Computed values

Calculations on a defect pair of a substitutional Sn impurity at the Si site and a Cu interstitial in quartz (silica) (P3221) (charge 0, spin 1/2, about C1 symmetry, nucleus: O with 1 Si at 1.60 Å and 1 Sn at 1.96 Å, 1.96 Å from the atom with the most spin) with DD-PBE0 on HSE06 geometries (remark: this charge is never the stable one) yield an isotropic hyperfine parameter a for ¹⁷O of -77.0 MHz, a uniaxial hyperfine constant b of the oxygen-17 nucleus (A∥ = a + 2b) of -17.2 MHz, a nuclear quadrupole coupling constant of ¹⁷O of -4.39 MHz and a spin density integrated over the atom's Voronoi cell of 0.099 electrons.
Calculations on the reaction TiCpCl3* + H* → TiCpCl2* + HCl* on Si-terminated TiSi(210) (axes b < c < a) with r²SCAN+rVV10//rev-vdW-DF2 (remark: this method puts whole depositions too far uphill) yield a reaction energy for separately adsorbed reactants and products of 0.75 eV.
With HSE06 on r²SCAN geometries, we obtain for an O atom (bonded to 4 In; 2.95 Å from the defect) at an O vacancy holding one H (charge +1; as H on metal; the missing O was bonded to 3 In; nearest metals In at 2.0 Å, In at 2.3 Å, In at 2.3 Å, Zn at 3.0 Å and In at 3.4 Å) in amorphous In-Zn oxide (In:Zn = 5:1) (remark: such values missed their lab check; a learned potential made the glass) an oxygen-17 quadrupolar coupling C_Q of -2.48 MHz.
With DFT-r2SCAN, we obtain for a Si dangling bond (backed by three Si, a centre of the Pb family) with N in place of the Si near the interface of Si2N2O on Si(001) (0.9 angstroms inside the silicon from interface 1) (remark: one site in one model; one charge is only metastable; the same calculation in HSE06 missed its lab check) a trap energy E_T − E_V for the -1/-2 transition, referenced to the Si valence band of 0.92 eV.